DFT results

HfAl₂BaO₆ (#15) | r2SCAN | E_f -3.47 eV/atom
silicon ditelluride (#122) | r2SCAN | E_f -0.07 eV/atom
Na9Ag3BiNb3O16 (R3m) | r2SCAN | E_f -1.91 eV/atom
CuNiO2 (R-3m) | r2SCAN | E_f -0.94 eV/atom
molybdenum monocarbide (#87), no spin | r2SCAN | E_f 0.18 eV/atom [expt.: MoC (phase not stated): formation enthalpy = -28.5 kJ/mol (298.15 K)]
Al₅GaSe₆ (#12) | r2SCAN+rVV10 | E_f -0.80 eV/atom
Co₂ThAsN (#63) | r2SCAN | E_f -0.82 eV/atom
MoB₂S₄ (#156) | r2SCAN+rVV10 | E_f -0.69 eV/atom
MgSeO4·2H2O (I-43d) | r2SCAN | E_f -1.28 eV/atom
yttrium digermanate (#92) | HSE06 | E_f -2.72 eV/atom
Pd₂Ta₂C (#164), no spin | r2SCAN | E_f -0.40 eV/atom
K₂B₅C₄N₃ (#38) | r2SCAN+rVV10 | E_f -0.56 eV/atom
AgTaO3 (Pnma) | r2SCAN | E_f -2.23 eV/atom
ZrYN₂ (#166) | r2SCAN | E_f -1.95 eV/atom
Rb₈Zn₈Mo₁₂O₄₉ (#1) | r2SCAN | E_f -2.06 eV/atom
Al₄Zn₇Cd₃Se₁₅ (#1), no spin | r2SCAN | E_f -0.85 eV/atom
Ta₂Ir₂Sr₃KO₁₂ (#86) | r2SCAN | E_f -2.54 eV/atom
EuIn16HfAs6Se36 (P1) | r2SCAN+rVV10 | E_f -0.59 eV/atom
KHf4Nb2N9 (C2) | revTPSS | E_f -1.30 eV/atom
Pt₃Ba₃Li₃Cs (#129) | r2SCAN+rVV10 | E_f -0.50 eV/atom
sodium metabismuthate (#163) | r2SCAN+rVV10 | E_f -1.30 eV/atom
Mg2Pt4Ge (P4/mmm) | r2SCAN | E_f -0.67 eV/atom
Ti₄Ge₄BiSb₃ (#129) | r2SCAN | E_f -0.40 eV/atom
CsPd4Se2Cl4 (I-4m2) | r2SCAN | E_f -0.75 eV/atom